First-principles data

crystal; symmetry; system; method; remark; result
amorphous InGaZnO4 of low density (5.24 g/cm³); -; "O atom (of a hydroxyl; neighbours In at 2.14 Å (which has 5 O), In at 2.16 Å (5 O), Zn at 2.26 Å (5 O); H at 0.984 Å; 0.98 Å from the defect) at interstitial H (charge +1; as a hydroxyl; nearest metals In at 2.6 Å, Zn at 2.6 Å, Ga at 2.7 Å, In at 2.8 Å and Zn at 2.8 Å), 1 eV broadening, energy scale calibrated to ZnO's measured peak"; r2SCAN with a full core hole; "not checked against measurements; a learned potential made the glass"; "maximum cross-section σ_max of the 1st of 2 O K-edge absorption peaks 1.04 Mb; O K-edge absorption cross section at the 2nd of 2 peaks 1.18 Mb"
reactant complex of the gas-phase abstraction Ni(dmap)2 + H → Ni(CH3N(CH3)CH2C(CH3)O)(dmap) + H2; -; "doublet; dmap: 1-dimethylamino-2-propoxide"; PBE0-D3(BJ)//ωB97X-D3(BJ); not checked against measurements; ΔH_298 with respect to the isolated reactants -85.7 kJ/mol
CH₃O/Al₃Sc(111), Al/Sc-terminated surface; -; supercell area of 1.16 nm²; rev-vdW-DF2; "not checked against measurements; the surface itself rearranges; at best metastable in rev-vdW-DF2; may be far too high, as forms that rebuild the surface were set aside"; integral formation energy per adsorbate at 12.1 nm⁻² coverage, vs. CH₄(g), H₂O(g) and H₂(g) 0.22 eV
Ti atom adsorbed on Si-terminated C49-TiSi₂(010); -; non-reconstructed surface, lowest-γ termination; DFT-r2SCAN; "not checked against measurements; its lowest form is Si vacancy plus Ti on Si's site plus 2 × Si adatom; a lower path may exist; this ideal face wouldn't be stable in equilibrium"; "Vineyard attempt frequency across [100] 40 THz; TS imaginary frequency, magnitude, across [100] 2.1 THz"
CHNH adsorbed at the Ru/Si-terminated (110) face of CsCl-type RuSi; -; -; RPBE//rev-vdW-DF2; the same calculation in rev-vdW-DF2 missed its lab check; formation energy referenced to gas-phase CH₄, NH₃ and H₂ 2.28 eV
4H-SiC; -; (Hᵢ + B_C) complex, 4H polytype, charge 0, Cs symmetry, local vibrational mode: the highest of 2, mainly a stretch of B-H; RPBE at r2SCAN's lattice; -; harmonic wavenumber ν̃ 2492 cm^-1
β-Si3N4; P63/m; C on N's site next to Ti on Si's site, charge -1, on the N site with 3 Si at 1.73 to 1.74 Å, atom: Ti with 1 C at 1.86 Å and 3 N at 1.91 Å, part of the defect; PBEsol ΔSCF on r2SCAN geometries; such values missed their lab check, which had only other elements; Ti 2p XPS chemical shift vs. Ti on the Si site (q = 0) -1.63 eV
InN; P6₃mc; titanium on an indium site at an I2-type (0001) stacking fault, charge state +1; DFT-r2SCAN; -; "Bader charge of Ti at the site nearest the fault plane 2.04 e; distance between titanium and its closest atom, for Ti on the site nearest the fault plane 1.96 Å; QTAIM charge of Ti at a site remote from the fault 2.05 e; shortest bond length of Ti in the bulk-like region away from the fault 1.948 Å"
Al; Fm3̄m; substitutional Zr solute on the Al site at a coherent (111) twin boundary; r2SCAN (VASP); -; "Bader charge of Zr at the site nearest the fault plane 0.8 e; closest zirconium–aluminum contact at the position nearest the plane of the fault 2.865 Å; off-site shift Δr(Zr) at the site closest to the fault 0.00 Å; QTAIM charge of Zr at a site remote from the fault 0.8 e; shortest nearest-neighbour distance d(Zr–Al) at a site remote from the fault 2.863 Å; Zr off-site displacement (far from the fault plane) 0.00 Å"
P segregated at the Σ3 (112)[11̄0] symmetric tilt grain boundary in fcc Cu; -; 1 solute atom per 0.63 nm²; DFT-r2SCAN; not checked against measurements; free-surface segregation energy, ΔE_seg^FS, relative to substitutional solute in bulk Cu, with the solute where cleavage leaves it (negative = segregation favored) -0.92 eV
isolated neutral O–Mo atom pair; -; lowest-energy electronic solution found, head-on encounter, energy as ECM; scalar-relativistic LDA; not checked against measurements; "classical turning point at 1 eV 1.253 Å; classical turning point at 3 eV 1.222 Å; classical turning point at 10 eV 1.141 Å; classical turning point at 30 eV 1.009 Å; classical turning point at 100 eV 0.821 Å; classical turning point at 300 eV 0.640 Å"
appearance of H⁺ from gaseous SeHCl under electron impact (co-products: SeCl + 2 e⁻); -; -; r2SCAN-D4//ωB97X-D3(BJ); not checked against measurements; thermodynamic threshold energy at 0 K 16.54 eV
cation-anion co-doped HfO₂ (Sc on 6.25% of metal sites, F on 3.12% of anion sites) in the antipolar orthorhombic Pbca phase; -; cell and ions relaxed to zero stress, single Hf₃₀Sc₂O₆₂F₂ SQS cell; HSE06 on r2SCAN+rVV10 geometries; not checked against measurements; energy relative to the polar orthorhombic Pca2_1 phase -11.8 meV per formula unit
reaction producing AlF₂(OH)(H₂O) plus Al(OH)₃(H₂O) from Al(OH)₂(OAlF(OH)(H₂O))(H₂O) and HF in aqueous medium; -; in pure water, 1 M undissociated molecules, continuum solvation only; ωB97M-V/C-PCM//B3LYP-D4; checked against only a few measurements; ΔG at 25 °C -7.1 kJ/mol
gas-phase reaction [Ga(NHtBu)3]2 → 2 Ga(NHtBu)3; -; -; PBE0-D3(BJ); not checked against measurements; "enthalpy change of dissociation at 298 K 168.1 kJ/mol; reaction entropy change at 298 K, 1 bar 249 J/(mol K)"
gas-phase reaction BH2OCH(CH2N(CH3)2)(CH3) → CH3CHCHN(CH3)CH3 + BH2OH; -; -; optB88-vdW//PBE0-D3(BJ); not checked against measurements; ΔH_rxn at 298 K 74.3 kJ/mol
gaseous WFCl5; -; name: pentachlorofluorotungsten; ωB97X-D3(BJ); -; "zero-point energy correction 0.254 eV; lowest harmonic wavenumber ν̃_min 83 cm^-1; highest harmonic frequency 674 cm^-1"
pristine (100) surface of TiN; -; "reaction RuO4 → RuO4* (between the inhibitors) at a full inhibitor layer of acetylacetone (enol) (bound by Hacac → C5H7O2* + ½ H2; 3.4 per nm²), surface cell area 1.78 nm²"; r2SCAN+rVV10; "not checked against measurements; the top may be a constrained point on the way into the layer"; energy of the transition state with respect to the separated reactants -0.87 eV
Cu2O(100) with 5.6 bridging OH per nm² (a model of copper's native oxide); -; "reaction [C4H12NSi]* + Ru(tmm)(CO)3 → [C4H12NSi]Ru(tmm)(CO)2* + CO (Ru(tmm)(CO)3 = tricarbonyl(trimethylenemethane)ruthenium) at a full inhibitor layer of bis(dimethylamino)dimethylsilane (bound by SiMe2(NMe2)2 + H* → SiC4H12N* + C2H7N; 1.4 per nm²), 1.43 nm² cell, gas at 10 Pa"; transition-state theory on HSE06-D3(BJ)//r2SCAN+rVV10; "not checked against measurements; an unconfirmed saddle; with estimated vibrations"; "lg(r_net / s⁻¹) per site, competing pathways excluded, T = 150 °C -20.6; lg(r_net / s⁻¹) per site, competing pathways excluded, T = 250 °C -17.0; lg(r_net / s⁻¹) per site, competing pathways excluded, T = 350 °C -14.4"
LiRh2Ge; Fm-3m; r2SCAN structure; r2SCAN + Boltzmann transport with a constant mean free path; this method missed its lab check; "Hall carrier concentration nH at 295 K (from the magnitude of the mean RH) 2.09 ×10²² cm⁻³; Hall mobility μH at 295 K per nanometer of mean free path 2.72 cm²/(V s)"
wurtzite GaN; P6₃mc; W_Ga, charge state +3, free-carrier scattering neglected, defect concentration 1 × 10²⁰ cm⁻³, directionally averaged; PBEsol (partly with r2SCAN force constants) + T-matrix and Boltzmann transport; "the same calculation in r2SCAN missed its lab check on dopants that give free carriers; the defect's scattering is probably a little low; from a small supercell, whose images affect the defect strongly"; "200 K lattice thermal conductivity 121 W m⁻¹ K⁻¹; 400 K lattice thermal conductivity 66.4 W m⁻¹ K⁻¹; 600 K lattice thermal conductivity 48.4 W m⁻¹ K⁻¹"
PdSi; Pnma; 0.2 at% Pd above stoichiometry; RPBE + dilute-defect thermodynamics; "the same calculation in r2SCAN missed its lab check on diffusion in compounds; a lower path may exist"; "effective activation energy for Pd vacancy-mediated diffusion along the a axis at 300 °C (formation + migration) 3.53 eV; total effective activation energy Qa for diffusion parallel to the a axis by the Pd antisite/vacancy defect pair at 300 °C, sum of formation and migration terms 1.28 eV; total effective activation energy Qa for diffusion parallel to the a axis by the Si antisite/vacancy defect pair at 300 °C, sum of formation and migration terms 6.00 eV; Q_eff for a-axis diffusion via divacancies at 300 °C, E_f + Em 2.20 eV; apparent activation energy of a-axis diffusion by the Si interstitial mechanism at 300 °C, including defect formation and migration 3.86 eV"
tetragonal P4mm BaTiO₃(001) ferroelectric capacitor with Pd(001) electrodes under short-circuit boundary conditions; -; 17 cation planes thick, ending in TiO2, fcc Pd strained to fit the film, abrupt single-domain model; HSE06 band edges on the r2SCAN+rVV10 line-up; "this method missed its lab check; carriers spilled into the film in r2SCAN+rVV10, so barriers and fields reflect a pinned band edge, not the interface"; "electron injection barrier at the electrode from which the polarization points away 0.80 eV; conduction-band offset from the electrode Fermi level (P toward the interface) 0.14 eV; depth of the valence-band maximum below the electrode Fermi level (P away from the interface) 2.52 eV; hole Schottky barrier height with polarization pointing toward the interface 3.17 eV"
(011̄2) InF₃ surface; -; reaction In* + 3 F* + 2 SiCl4(g) → In vacancy + InFCl2(g) + 2 SiFCl3(g) at a top In atom (originally bonded to 6 F), 1.17 nm² supercell; HSE06-D3(BJ)//r2SCAN+rVV10; r2SCAN+rVV10 missed its lab check on which materials etch; overall reaction energy per atom removed 2.57 eV
hydroxylated (1̄11) face of monoclinic-phase ZrO₂ bearing 4.5 bridging OH groups per square nanometer; -; "surface Zr atom (bonded to 6 O, and to S of the adsorbate; 1.7 Å below the adsorbate-free surface's top heavy atom) beside reacted EtSH (split into C2H5S (on Zr) and H (on O)), surface coverage 0.75 nm⁻²"; HSE06 ΔSCF on r2SCAN+rVV10 geometries; "its lab check passed, but had no case like this; other products may be lower; less sure for a transition metal in a compound"; ΔBE(Zr 3d5/2) vs. the substrate peak -0.22 eV
amorphous HfO₂ surface bearing 6.7 OH groups per nm²; -; reaction O-H* + MoOF4 → O-MoF4(OH)*, at a gas pressure of 10 Pa, in a 1.19 nm² simulation cell; transition-state theory on optB88-vdW//r2SCAN+rVV10; "r2SCAN+rVV10 missed its lab check on sticking probabilities; a higher saddle may lie on the way; includes a rearrangement of the surface; one patch of a glass that a learned potential made; other bonds change too; the adsorbed molecule has a nearly broken bond; the product can fall back, so it assumes a further step that takes 1 s; the saddle may be that of another motion; with estimated vibrations"; "lg(r_net / s⁻¹) per site, competing pathways excluded, T = 150 °C -14.7; lg(r_net / s⁻¹) per site, competing pathways excluded, T = 250 °C -12.0; lg(r_net / s⁻¹) per site, competing pathways excluded, T = 350 °C -10.2; lg(r_net / s⁻¹) per site, competing pathways excluded, T = 450 °C -8.9"
splitting of CHCHCHCHC* into co-products CHCHC* and C₂H₂* on the (321) face of molybdenum; -; -; rev-vdW-DF2; -; "d(C–C) at the saddle point for the bond being cleaved 1.94 Å; TS imaginary mode frequency with a frozen slab (absolute value) 353 cm^-1; Q_ads^TS (Bader, net) -2.34 e; ZPE correction to the forward barrier -0.07 eV"
Si₂₇C₁₈O₄₅H₅₄ model of porous organosilicate glass (SiCOH) with two methyls for every three silicon atoms; -; one Xe atom, most stable location in one simulation box, center-to-nearest-atom distance in undisturbed glass: 3.23 Å, shortest contact: Xe···H 3.27 Å; r2SCAN+rVV10; "not checked against measurements; the glass is a bond-switching model"; "E(host + dissolved gas) − E(host) − E(free gas) -0.25 eV; ZPE term in the dissolution energy 0.00 eV"
Ni; Fm3̄m; Au impurity on the (111) surface, unreconstructed vicinal (557), A-type steps, 12.0 Å terraces, Au substituting for a surface-layer Ni atom at the step foot, one per 7.3 Å of step length; DFT-PBEsol; -; "vertical distance above the unrelaxed step edge -1.63 Å; lateral offset from the unrelaxed step edge toward the lower terrace 1.52 Å; minimum Au-Ni distance 2.46 Å"
transition state 1 of the aqueous Si(OH)₃-NHSiF₃ + HF reaction (Si-N cleavage, silicon nitride cluster model); -; "3 further explicit waters, etchant at 1 mol/L, associative path; at this point: Si-F forms and 2 H transfers"; ωB97M-V/SMD//B3LYP-D4; -; "Si–N(leaving group) Wiberg bond index 0.64; central Si atomic charge (IAO) 1.88 e; IAO atomic charge on the departing N atom -1.23 e; WBI(Si–F, forming) 0.24"
CF2 adsorbed on Si(100)-(2×1), with one Cl on each dimer atom; -; coverage 0.85 per nm², intact; HSE06-D3//r2SCAN+rVV10; "not checked against measurements; at best metastable, as a reacted form is lower in r2SCAN+rVV10"; Ead (negative values indicate attraction to the surface) -0.11 eV
bare Ru(0001) surface; -; "(2,4-dimethylpentadienyl)(ethylcyclopentadienyl)ruthenium adsorbed on a full inhibitor layer of acetylacetone (enol) (bound by Hacac → C5H7O2* + ½ H2; 2.5 per nm²), at a gas pressure of 10 Pa, in a 1.57 nm² simulation cell"; transition-state theory on rev-vdW-DF2//r2SCAN+rVV10; "not checked against measurements; with estimated vibrations"; log10 of the equilibrium fractional coverage by the intact molecule at 250 °C, ignoring reactions -7.6